LDA gives a (11-20) slab of ordered In0.5Ga0.5P0.5Sb0.5 (P3m1) (8.4 Å film) a CBM depth below vacuum of 4.05 eV.

PBE predicts that BaPb2Zn3O6 (C2) has a V/N of 16.6 Å3/atom.

PBE predicts that a neutral Si vacancy in sillimanite (Al2SiO5) (Pnma) (32-atom cell) has a net spin magnetic moment per cell of 4 μ_B and a maximum local spin moment of 0.884 μ_B.

PBEsol gives carbon at the nitrogen position (next to 3 Al and 3 Y) in YScAl2N4 (R-3m) (1 in 16) a computed largest spacing between adjacent energy levels near the Fermi level of 0.327 eV and a computed HOMO-LUMO energy gap ΔE_HL of 0.000 eV.

PBEsol gives a (100)-oriented film of Ti2WSi6 (about 8 Å thick ({001} on the underlying tetragonal axes), with Ge for the outermost Si) an average nearest-neighbor distance ⟨d_NN⟩ of 2.565 angstrom, a z_max − z_min of the atomic positions of 7.803 angstrom and a distance from a substituted site to the nearest host atom in the film of 2.518 angstrom.

PBE gives CdMg2ZnO4 (Amm2) a m_e* of 0.27 m₀.

PBE+D3 gives selenium at the arsenic position in ordered GaP0.75As0.25 (R-3m) (1 in 4) a substitution energy E_sub of 0.26 eV.

PBE gives TlBi2 (P6/mmm) (remark: doubtful) a D(E) averaged from about 0.4 eV below to about 0.4 eV above E_F of 0.439 states/eV per atom.

SevenNet-l3i5 (machine-learned potential) gives ordered Zn0.5Cd0.5O (P-4m2) a V/N of 14.6 Å3/atom.

PBEsol predicts that a (11-20) slab of SnGe4C (P3m1) (3.9 Å film) has a surface formation energy of 0.40 J m⁻².

HSE06 predicts that a (110) slab of PbSnTe2 (P4/mmm) (12.7 Å film) has a computed band gap of 1.10 eV.

PBE+D3(BJ) predicts that an isolated sheet of 1T-HfSe2 (P-3m1) (3 layers) has a CBM depth below vacuum of 5.06 eV.

PBE predicts that Ti3MoN2 (Imm2) (under -3% of biaxial strain in the (001) plane ({001} on the underlying tetragonal axes)) has a D(E) averaged from about 0.4 eV below to about 0.4 eV above E_F of 0.657 states/eV per atom.

PBEsol gives Si5C3Ge2 (I-4m2) an E_f of 0.21 eV atom⁻¹.

PBEsol predicts that ordered In0.5Ga0.25Al0.25Sb0.5As0.5 (Cm) has a V/N of 28.4 Å3/atom.

SevenNet-0+D3(BJ) (machine-learned potential) predicts that a neutral vacant sulfur site in ReSTe (I-4m2) (24-atom cell, from the pure elements) has an energy of formation of 2.35 eV.

PBE gives ordered CoAl0.75Ga0.25 (Im-3m) a bulk elastic modulus of 180 GPa.

In the lab, bulk SiO2 (hexagonal, P3121) shows a band gap of 8.9 eV (direct). r2SCAN gives the (0001) surface of α-quartz SiO2 (P3221) (9.1 Å film) a computed band gap of 4.22 eV.

PBE gives a (100) slab of Fe3Co2Pd (Cmmm) (4.0 Å film) a work function Φ of 4.64 eV.

PBEsol predicts that a (11-20) slab of ordered In0.4Ga0.4Al0.2As (R3m) (4.1 Å film) has an average nearest-neighbor distance ⟨d_NN⟩ of 2.458 angstrom, a slab thickness between the outermost nuclei of 2.887 angstrom and a separation of the closest pair of atoms of 2.394 angstrom.

PBE+D3(BJ) predicts that ordered W0.75Mo0.25S0.5Se1.5 (P3m1) has a cell parameter a of 3.247 angstrom and a c lattice constant of 25.21 angstrom.

rSCAN gives titanium at the indium position (3-fold site) in In2CS (P3m1) (under +1% of biaxial strain in the (0001) plane (on the ordered crystal's own axes), 12.5% Ti) (remark: doubtful: the moment doesn't fit the electron count, so bands are partly filled on this k-mesh) a net spin magnetic moment per cell of 0.884 μ_B and a maximum local spin moment of 0.456 μ_B.

LDA gives the (110) surface of OsRuAl4 (C2/m) (8.8 Å film) a work function Φ of 4.51 eV.

r2SCAN gives an isolated sheet of GaSe an ionisation energy of 6.04 eV.

LDA gives W3Re (Immm) (remark: doubtful: it includes the strain energy of another functional's geometry) an E_f of 0.06 eV atom⁻¹.

PBEsol predicts that a (11-20) slab of ZnSiN2 (R3m) (9.2 Å film) has a surface formation energy of 1.19 J m⁻².

HSE06 gives Sb substituting for Si (site 2 of 4) in SnSi4C5 (R3m) (1 in 12) (remark: doubtful) a computed largest spacing between adjacent energy levels near the Fermi level of 1.016 eV, a net spin magnetic moment per cell of 0.500 μ_B and a maximum local spin moment of 0.067 μ_B.

PBEsol predicts that a (110) slab of AgPAsI (Pmm2) (5.5 Å film) has a computed band gap of 0.33 eV.

PBE predicts that Ge3SiO8 (P2/m) has a cell parameter a of 4.419 angstrom, a b-axis length of 2.852 angstrom and a c lattice constant of 8.863 angstrom.

PBE gives neutral selenium on the sodium site in Na2SeO4 (Fddd) (28-atom cell) a computed largest spacing between adjacent energy levels near the Fermi level of 1.224 eV and a computed HOMO-LUMO energy gap ΔE_HL of 0.696 eV.

PBE gives CaCd2P2 (P-3m1) (remark: doubtful: it includes the strain energy of another functional's geometry) an E_f of -0.58 eV atom⁻¹.

RPBE predicts that neutral indium on the yttrium site in YIn2AlO6 (R3) (40-atom cell) has a computed largest spacing between adjacent energy levels near the Fermi level of 2.451 eV and a computed HOMO-LUMO energy gap ΔE_HL of 2.451 eV.